vacancy-ordered double perovskite Rb2SnCl6 (Fm-3m) by GGA-PBEsol -> formation energy -1.57 eV/atom; vs experiment: formation enthalpy = -1529 kJ/mol (single crystal, 298 K)
Nb$_{4}$AsN$_{3}$ (C2, no. 5) by GGA-PBE -> formation energy -0.66 eV/atom
Al$_{6}$P$_{2}$Sb$_{3}$As (Cm, no. 8) by GGA-PBE -> formation energy -0.33 eV/atom
Ga$_{2}$O$_{3}$ (R-3, no. 148) by GGA-PBEsol -> formation energy -1.86 eV/atom; vs experiment: Ga2O3 (monoclinic, C2/m): formation enthalpy = -1089.1 kJ/mol (298 K)
TaReS$_{4}$ (Pm, no. 6) by r2SCAN+rVV10 (remark: doubtful: it includes the strain energy of another functional's geometry) -> formation energy -1.06 eV/atom
NbW3S8 (Cm), sheet, 1 layer by r2SCAN+D3(BJ) -> formation energy -0.96 eV/atom
V$_{2}$TaNbAs$_{4}$Br$_{4}$, 2D sheet by optB86b-vdW (remark: doubtful: it includes the strain energy of another functional's geometry) -> formation energy -0.36 eV/atom
NiAs-type LaI by r2SCAN+rVV10 -> formation energy -1.50 eV/atom
CsTlSnCl$_{6}$ (F-43m, no. 216) by WC -> formation energy -1.30 eV/atom
NaLiCl$_{2}$ (R-3m, no. 166) by r²SCAN -> formation energy -2.07 eV/atom
TaNbAsP (Imm2, no. 44) by PET-OMat-S (machine-learned potential) -> formation energy -0.77 eV/atom
Ga$_{2}$AlAs$_{3}$ (Cm, no. 8) by MACE-MPA-0 (machine-learned potential) -> formation energy -0.40 eV/atom
Au4Al7Ga (P-43m) by GGA-PBE -> formation energy -0.41 eV/atom
Cd$_{4}$Hg$_{4}$Te$_{7}$Se (P3m1, no. 156) by MACE-MPA-0 (machine-learned potential) -> formation energy -0.35 eV/atom
Nb$_{5}$Te$_{4}$ (I4/m, no. 87) by PW91 (remark: doubtful: it includes the strain energy of another functional's geometry) -> formation energy -0.33 eV/atom
Mg$_{6}$SiGe$_{2}$ (Immm, no. 71) by GGA-PBEsol -> formation energy -0.24 eV/atom
TiO$_{2}$ (P3$_{2}$21, no. 154) by GGA-PBEsol -> formation energy -3.04 eV/atom; vs experiment: TiO2 (phase not stated): formation enthalpy = -944.7 kJ/mol (298 K)
MgHgZnTe$_{3}$ (P3m1, no. 156) by GGA-PBEsol -> formation energy -0.43 eV/atom
InGaNAs (R3m, no. 160) by GGA-PBE (remark: doubtful: it includes the strain energy of another functional's geometry) -> formation energy -0.04 eV/atom
zircon-type ScAsO$_{4}$ (I4$_{1}$/amd, no. 141) by rSCAN (remark: doubtful: it includes the strain energy of another functional's geometry) -> formation energy -2.45 eV/atom
AlGaAs$_{2}$ (Cm, no. 8) by PET-MAD-S 1.6+D3(BJ) (machine-learned potential) -> formation energy -0.51 eV/atom
In$_{2}$Ga$_{2}$P$_{3}$As (R3m, no. 160) by PBE+D3 (remark: doubtful: it includes the strain energy of another functional's geometry) -> formation energy -0.30 eV/atom
Co$_{3}$NiB$_{2}$ (Cmmm, no. 65) by r²SCAN (remark: doubtful: it includes the strain energy of another functional's geometry) -> formation energy -0.21 eV/atom
CSi$_{3}$ (R3m, no. 160) by PBE+D4 (remark: doubtful: it includes the strain energy of another functional's geometry) -> formation energy 0.24 eV/atom